According to r²SCAN, AlFeNi2 [Fm-3m] has a maximum magnetic moment on an individual atom of 3.09 Bohr magnetons, a magnetization of 0.94 T, a Fermi-level spin polarization magnitude of 63 % and a FM stabilisation energy against the most favourable competing order of 15.6 meV per magnetic atom.

According to r2SCAN+rVV10, Cl6O4F8 [P-1] has an average volume per atom of 17.2 Å³/atom.

At the r2SCAN+rVV10 level, Bi3ZnMg2Cs3 [Cmme] shows a ρ_calc of 5.76 g/cc and a cohesive energy per atom of 2.24 eV per atom.

At the r2SCAN+rVV10 level, KB3P4 [P-42_1m] shows a magnetization M of 0.00 μ_B/atom.

At the r2SCAN+U level, cobaltic fluoride [C2/c] (element: Li) shows an average Li binding energy at interstitial sites of 4.81 eV per atom, a mean lithium intercalation potential of 4.81 V, a relative volume change on filling with lithium of 6.0 %, a number of Li atoms inserted per formula unit of 0.5 and an E_hull of the Li-filled phase (that phase excluded from the hull) of 40 meV atom⁻¹.

According to HSE, PtAgAsS2 [Cmc2_1] has a calculated minimum vertical gap between the valence and conduction bands of 1.14 eV.

At the r²SCAN level, BeKP [P-6m2] shows an average volume per atom of 20.8 Å³/atom.

According to HSE, RbLi3BeO3 [P21] has a calculated energy band gap of 6.09 eV.

At the r²SCAN level, barium borophosphate [P3_121] shows a r2SCAN electronic dielectric constant of 2.76.

At the r²SCAN level, Cu11Cs14O13 [P1] shows a ρ_calc of 4.52 g/cc, an energy relative to competing phases of 36 meV atom⁻¹ and a cohesive energy per atom of 3.41 eV per atom.

According to r2SCAN+U, AuNi2F6 [C2/m] has an E_f of -1.81 eV per atom.

According to r²SCAN, wurtzite-stannite HgCu2GeS4 has an E_f of -0.38 eV per atom.